Stillinger-Weber (force field) gives CdZn₃S₂Te₂ (space group Cmm2) (-2% biaxial strain in the (010) plane) a volume of 25 Å³/atom.
LDA gives CuSbF₂I₂ (space group P4mm) a volume of 22 Å³/atom.
r²SCAN gives HfTiZr2O8 (space group P-1) (+3% biaxial strain in the (001) plane) a volume of 13 Å³/atom.
r²SCAN+D3(BJ) predicts that Ti₂CSe₂ (space group I4/mmm) (at 6 GPa) has a volume of 17 Å³/atom.
AM05 gives Pb₂NbTiO₆ (space group P4/mmm) a volume of 13 Å³/atom.
PBEsol gives NbTi₃Si₂Ge₂ (space group Pmmm) (+1.5% uniaxial strain along [010]) a volume of 15 Å³/atom.
PET-OMAD-S+D3(BJ) (machine-learned potential) gives CaBe2As2 (space group P-3m1) a volume of 17 Å³/atom.
MACE-MPA-0+D3(BJ) (machine-learned potential) gives Pb₂ZrHfO₆ (space group P4mm) a volume of 15 Å³/atom.